First-principles data

Task: estimate the r2SCAN on HSE06 geometries result for a Re_Mg center in B1 magnesia (charge +3, spin 1, about D4h symmetry, nucleus: O with 6 Mg at 2.03 to 2.13 Å, 4.69 Å from the atom with the most spin, mean of 8 alike) (remark: in a test radical the isotropic part was over 25% off the all-electron value).
Answer: isotropic ¹⁷O hyperfine constant A_iso -0.26 MHz and ¹⁷O anisotropic HFCC A_aniso (A∥ = A_iso + 2A_aniso) -0.20 MHz

Task: estimate the HSE06 result for an Ir_Al center in α-aluminum oxide (charge +1, spin 1/2, about C3 symmetry, nucleus: O with 4 Al at 1.81 to 1.98 Å, 3.82 Å from the atom with the most spin, mean of 3 alike).
Answer: isotropic ¹⁷O hyperfine constant A_iso -1.48 MHz, ¹⁷O anisotropic HFCC A_aniso (A∥ = A_iso + 2A_aniso) -0.63 MHz, ¹⁷O NQCC 2.28 MHz, asymmetry of the EFG tensor 0.43, N↑ − N↓ in the atom's Voronoi cell 0.003 electrons and integrated p spin density inside the atomic PAW sphere 0.002 electrons

Task: estimate the r2SCAN on HSE06 geometries result for the Ca_Hf–W_Hf center in baddeleyite-type hafnia (charge -1, spin 1/2, about C1 symmetry, nucleus: O with 1 W at 2.14 Å and 3 Hf at 2.16 to 2.26 Å, 2.14 Å from the atom with the most spin) (remark: in a test radical the isotropic part was over 25% off the all-electron value).
Answer: isotropic ¹⁷O hyperfine constant A_iso -4.63 MHz and ¹⁷O anisotropic HFCC A_aniso (A∥ = A_iso + 2A_aniso) -3.75 MHz

Q: What does r2SCAN on HSE06 geometries give for the Hf_Zr–Oᵢ center in monoclinic zirconium dioxide (charge +1, spin 1/2, about C1 symmetry, nucleus: O with 3 Zr at 2.07 to 2.15 Å and 1 O at 2.23 Å, 2.23 Å from the atom with the most spin) (remark: this charge is never the stable one; in a test radical the isotropic part was over 25% off the all-electron value)?
A: The isotropic ¹⁷O hyperfine constant A_iso is -37.0 MHz and the ¹⁷O anisotropic HFCC A_aniso (A∥ = A_iso + 2A_aniso) is -31.8 MHz.

Q: What does r2SCAN on HSE06 geometries give for the F_O–Ti_Ga center in beta-gallium(III) oxide (charge +1, spin 1/2, on the O site with 3 Ga at a mean 1.91 Å and the Ga site with 6 O at a mean 2.00 Å, about C1 symmetry, nucleus: O with 2 Ga at 1.83 to 1.93 Å and 1 Ti at 1.99 Å, 1.99 Å from the atom with the most spin) (remark: in a test radical the isotropic part was over 25% off the all-electron value)?
A: The isotropic ¹⁷O hyperfine constant A_iso is 1.35 MHz and the ¹⁷O anisotropic HFCC A_aniso (A∥ = A_iso + 2A_aniso) is -2.38 MHz.

Task: estimate the HSE06 result for vanadium (V, which isn't a vacancy) on Hf's site in HfSiO4 in I41/amd (charge 0, spin 1/2, about D2d symmetry, nucleus: O with 1 Si at 1.63 Å, 1 V at 2.05 Å and 1 Hf at 2.27 Å, 2.05 Å from the atom with the most spin, mean of 4 alike).
Answer: isotropic ¹⁷O hyperfine constant A_iso 8.41 MHz, ¹⁷O anisotropic HFCC A_aniso (A∥ = A_iso + 2A_aniso) -3.50 MHz, N↑ − N↓ in the atom's Voronoi cell 0.010 electrons, Ns↑ − Ns↓ in the atom's PAW sphere -0.001 electrons and integrated p spin density inside the atomic PAW sphere 0.001 electrons

Task: estimate the HSE06 result for a Co_Hf center in HZO in No. 7 (polar orthorhombic phase, Hf and Zr in alternate (001) planes, charge 0, spin 5/2, about C1 symmetry, nucleus: O with 1 Co at 1.96 Å and 2 Zr at 2.05 to 2.17 Å, 1.96 Å from the atom with the most spin) (remark: a lower, rearranged state exists).
Answer: isotropic ¹⁷O hyperfine constant A_iso -13.7 MHz, ¹⁷O anisotropic HFCC A_aniso (A∥ = A_iso + 2A_aniso) -4.22 MHz, ¹⁷O NQCC -2.95 MHz, asymmetry of the EFG tensor 0.48, N↑ − N↓ in the atom's Voronoi cell 0.193 electrons and Ns↑ − Ns↓ in the atom's PAW sphere 0.009 electrons

Q: What does PBEsol on HSE06 geometries give for Ge on Si's site next to S on O's site in α-quartz SiO2 in P3221 (charge +1, spin 1/2, about C1 symmetry, nucleus: O with 2 Si at 1.58 to 1.63 Å, 3.0 Å from the atom with the most spin)?
A: The isotropic ¹⁷O hyperfine constant A_iso is -1.18 MHz, the ¹⁷O anisotropic HFCC A_aniso (A∥ = A_iso + 2A_aniso) is -7.40 MHz, the ¹⁷O NQCC is -4.97 MHz and the N↑ − N↓ in the atom's Voronoi cell is 0.044 electrons.

Q: What does PBEsol on HSE06 geometries give for a Cr_La center in hexagonal lanthana (charge -2, spin 5/2, about C1 symmetry, nucleus: O with 1 Cr at 2.03 Å and 3 La at 2.35 to 2.43 Å, 2.03 Å from the atom with the most spin, mean of 2 alike) (remark: this charge is never the stable one; the ground state is unsure)?
A: The isotropic ¹⁷O hyperfine constant A_iso is 1.12 MHz, the ¹⁷O anisotropic HFCC A_aniso (A∥ = A_iso + 2A_aniso) is 1.08 MHz, the ¹⁷O NQCC is -1.58 MHz and the N↑ − N↓ in the atom's Voronoi cell is 0.090 electrons.

Q: What does r2SCAN on HSE06 geometries give for a Co_Ti center in anatase titania (charge 0, spin 1/2, about C2v symmetry, nucleus: O with 2 Ti at 1.90 to 1.98 Å and 1 Co at 1.91 Å, 1.91 Å from the atom with the most spin, mean of 2 alike) (remark: a lower, rearranged state exists; in a test radical the isotropic part was over 25% off the all-electron value)?
A: The isotropic ¹⁷O hyperfine constant A_iso is 3.29 MHz and the ¹⁷O anisotropic HFCC A_aniso (A∥ = A_iso + 2A_aniso) is 3.61 MHz.

Task: estimate the HSE06 result for Ti on In's site next to Zn on In's site in bixbyite In2O3 in Ia-3 (charge +1, spin 1/2, on the In site with 6 O at a mean 2.19 Å and the In site with 6 O at a mean 2.19 Å, about C1 symmetry, nucleus: O with 4 In at 2.15 to 2.29 Å, 2.66 Å from the atom with the most spin) (remark: a lower, rearranged state exists).
Answer: isotropic ¹⁷O hyperfine constant A_iso -12.8 MHz, ¹⁷O anisotropic HFCC A_aniso (A∥ = A_iso + 2A_aniso) -15.6 MHz, ¹⁷O NQCC -1.26 MHz, asymmetry of the EFG tensor 0.39, N↑ − N↓ in the atom's Voronoi cell 0.087 electrons and Ns↑ − Ns↓ in the atom's PAW sphere 0.002 electrons